Calculated properties

compound  space group  system  observed  method  result
AgMnF₆  P1̄  -  -  HSE06  theoretical min. direct gap 2.46 eV; crystal density 4.22 g/cc; formation energy ΔE_cp relative to the most competing phases -54 meV/atom
Co₁₃Ni₃  Amm2  -  -  r2SCAN  crystal density 9.20 g/cc; formation energy ΔE_cp relative to the most competing phases 25 meV/atom; atomization energy per atom 4.70 eV/atom; electronic density of states at the Fermi level N(E_F) 0.73 per eV per atom
V₈MoCr₂  C2/m  (101̄) face  -  r2SCAN  γ_surf 2.7 J m-2
Zr₂NiP  P2₁/m  -  -  r2SCAN  net spin moment 0.0 Bohr magnetons per atom
Hf3ZrN4  Pm-3m  -  -  r2SCAN  modulus of elasticity in shear 163 GPa; Young's modulus of elasticity 409 GPa
Fe₂Co₂Al₇  R3̄m  -  -  r2SCAN  modulus of elasticity in shear 58 GPa; Young's modulus of elasticity 148 GPa
Sr3Zr2O7  I4/mmm  -  -  HSE06  theoretical E_gap 4.8 eV
Ba₂TiS₄  Pnma  -  -  r²SCAN+rVV10  net spin moment 0.0 Bohr magnetons per atom
Co2Ga3  P-3m1  (02-21) surface  -  r2SCAN  γ_surf 1.5 J m-2
Y₂PbTe  R3̄m  -  -  r²SCAN+rVV10  atomic volume 30 Å³/atom
Mo₂C (molybdenum hemicarbide)  P3̄1m  -  Mo2C (hexagonal close-packed, P63/mmc): density = 9.18 g/cm³; Mo2C (β, hexagonal, P63/mmc): cohesive energy = 7.18 eV per atom (atomization energy from thermochemical data at 298 K)  r2SCAN  crystal density 9.07 g/cc; formation energy ΔE_cp relative to the most competing phases 19 meV/atom; atomization energy per atom 6.41 eV/atom; electronic density of states at the Fermi level N(E_F) 0.64 per eV per atom
Ag3BiTe4  I-42m  -  -  r²SCAN+rVV10  crystal density 6.51 g/cc; formation energy ΔE_cp relative to the most competing phases 135 meV/atom; atomization energy per atom 2.75 eV/atom; electronic density of states at the Fermi level N(E_F) 0.46 per eV per atom
La₃MnFeSe₇  P6₃  -  -  r2SCAN  atomic volume 26 Å³/atom
Sb₂TeI  R3̄m  -  -  r²SCAN+rVV10  heat of formation -0.2 eV/atom
HfWN₂  Pnma  -  -  r2SCAN  crystal density 14.89 g/cc; formation energy ΔE_cp relative to the most competing phases 147 meV/atom; atomization energy per atom 7.13 eV/atom; electronic density of states at the Fermi level N(E_F) 0.26 per eV per atom
CaMgPd  Pnma  (112) face  -  r2SCAN  electron work function 3.4 eV